crystal	symmetry	case	theory	calculated electronic band gap [eV]
In2GeSiO7	Cm	+3% biaxial strain in the (001) plane	PBE	1.92